DFT results

A Rh substitutional (Rh(Ge)) in Ge-I (net spin 0 μB at charge +1 and 1 μB at charge 0) was studied in hybrid DFT (HSE06) (remark: such values missed their lab check), where its reorganization energy in charge state +1, from the optimized geometry of charge state 0 equals 0.13 eV, its S (q = +1, from the q = 0 geometry) equals 13, its energy of the effective phonon mode at charge +1, 1D configuration coordinate for the +1/0 transition equals 11 meV, its reorganization energy in charge state 0, from the optimized geometry of charge state +1 equals 0.08 eV, its S (q = 0, from the q = +1 geometry) equals 7.5 and its energy of the effective phonon mode at charge 0, 1D configuration coordinate for the +1/0 transition equals 10 meV.
Within TASK, interstitial hydrogen close to the interface between Al2O3 and GaN(0001) (5.1 Å into the GaN from interface 2, the N face, (000-1), of GaN against Al2O3, bonded to 1 N at charge +1, bonded to 3 Ga at charge -1) (remark: one site in one model; the same calculation in HSE06 missed its lab check) is found to have a disproportionation energy U_eff for 2 D^q → D^(q+1) + D^(q−1), q = 0 of -2.04 eV.
Within RPBE//rev-vdW-DF2, the reaction cyclo[CCHCHCHCH]* → CHCHCHCHC* on Ru/Si-terminated CsCl-type RuSi(110) is found to have a forward activation barrier from the adsorbed reactant of 1.38 eV.
Within HSE06 on r2SCAN+rVV10 geometries, a vacuum-separated ZrO2 (001) slab containing 3 cation planes and constructed from the non-centrosymmetric orthorhombic structure (space group Pca2_1) (polar axis c, with 1 × (F⁻ added on the positive face and O replaced by F on the negative face) per 27 Å² cell) (remark: not checked against measurements; the k-mesh can miss a band edge) is found to have an EA (bulk band edge, positive polar face) of 1.94 eV and an electron affinity χ of the negatively poled surface, referenced to the bulk conduction band minimum of 3.38 eV.
Within r2SCAN+rVV10, the reaction SiH3CH3(g) → SiH2CH3* + H* (dissociative adsorption) at the two atoms of one dimer (bare Si and bare Si) on clean Ge(001)-(2×1) with its surface layer replaced by Si (2.56 nm² cell) is found to have a formed Si-Si bond length in the final state (FS) of 2.34 Å and a H-Si bond length of the newly formed bond in the product of 1.49 Å.
the step Si(CH3)3(OSi(OH)3) + H2O2 → Si(CH3)3(OOH) + Si(OH)4 in aqueous medium (undissociated molecules at 1 mol/L in pure water, no explicit solvent) was studied in DLPNO-CCSD(T)/CBS//B3LYP-D4 plus ωB97M-V/SMD solvation (remark: checked against only a few measurements), where its free energy of reaction ΔG_r (T = 25 °C) equals 18.3 kJ mol⁻¹.
The band of the Si-O stretch of O bonded to Mo and Si (mixed with the Mo-O stretch of O bonded to Mo and Si; motion of the slab's own bonds; one mode per cell) at the reacting site after the step O-H* + MoOCl4 → O-MoOCl3* + HCl on α-cristobalite SiO2(101) slab bearing 4.9 single silanols (≡Si-OH) per square nanometer of surface (1.6 nm² cell) was studied in rev-vdW-DF2 (remark: the product may have lower forms), where its mean length of the bonds involved in the stretch equals 1.668 Å.
The reaction MoCl5 → MoCl4* + Cl* at a full inhibitor layer of CF3COOH (bound by CF3COOH → C2OF3* + O* + ½ H2; 3.9 per nm²) on bare (110) face of molybdenum (1.54 nm² cell, gas at 10 Pa) was studied in transition-state theory on r2SCAN+rVV10 (remark: not checked against measurements; from a constrained structure, not a true saddle; the inhibitors move aside, over an unknown barrier; with estimated vibrations), where its log10 of the forward prefactor in s⁻¹ at 400 °C, with the adsorbed state as the initial state equals 12.0, its decadic logarithm of the rate coefficient in s⁻¹ for reaction out of the adsorbed state at 400 °C equals 12.5 and its log10 of the one-way (forward) rate per site in s⁻¹ at 400 °C, with no reverse reaction equals 3.7.
Ge–Si bond cleavage in Ge(SiH3)2(OH)-SiH3 (a cluster model of SiGe) by HF in aqueous solution (3 further explicit waters, etchant at 1 mol/L, direct path with no adduct) was studied in LC-ωPBE-D3(BJ)/SMD//B3LYP-D4 (remark: this method missed its lab check), where its Gibbs free energy of association of the separated reactants into the reactant complex at 25 °C equals 16.3 kJ mol⁻¹, its ΔG(25 °C) for separated reactants → TS (Ge–Si cleavage with Ge–F formation and 2 H transfers) equals 169.2 kJ mol⁻¹ and its ΔG of the product complex vs. separated reactants (25 °C) equals 0.2 kJ mol⁻¹.
An O atom (bonded to 1 Ga and 3 Zn; 3.24 Å from the defect) at interstitial H (charge -1; as a hydroxyl; nearest metals Zn at 2.4 Å, Zn at 2.5 Å, Zn at 2.6 Å, Ga at 2.6 Å and Zn at 3.0 Å) in amorphous multicomponent oxide with In, Ga and Zn cations in a mole ratio of 1:3:6 was studied in HSE06 on r2SCAN geometries (remark: such values missed their lab check; a learned potential made the glass; metals trap two of the electrons, and in HSE06 such forms are almost never as stable as charge +1; includes a lasting rearrangement of the glass; the sign means little, as η is near 1), where its C_Q(¹⁷O) equals -2.13 MHz.
Within scalar-relativistic r2SCAN, the chromium–technetium neutral-atom pair in isolation (lowest electronic state found, spin-unrestricted) is found to have a 2M_S at R = 1.2 Å of 1, a 2M_S at R = 1.3 Å of 1, a 2M_S at R = 1.4 Å of 1 and a 2M_S at R = 1.5 Å of 1.
Within r2SCAN + T-matrix and Boltzmann transport, F at the N position (F(N)) in zinc blende BN (charge +2, no free-carrier scattering, 1e20 defects/cm³) (remark: this method missed its lab check on dopants that give free carriers; the defect's scattering is probably a little low) is found to have an average inverse relaxation time for phonon-defect scattering at 3 THz (force-constant change ΔK only) of 0.55 ns⁻¹, an average inverse relaxation time for phonon-defect scattering at 4 THz (force-constant change ΔK only) of 2.2 ns⁻¹, an average inverse relaxation time for phonon-defect scattering at 6 THz (force-constant change ΔK only) of 42 ns⁻¹, an average inverse relaxation time for phonon-defect scattering at 8 THz (force-constant change ΔK only) of 310 ns⁻¹, an average inverse relaxation time for phonon-defect scattering at 12 THz (force-constant change ΔK only) of 26 ns⁻¹ and an average inverse relaxation time for phonon-defect scattering at 16 THz (force-constant change ΔK only) of 85 ns⁻¹.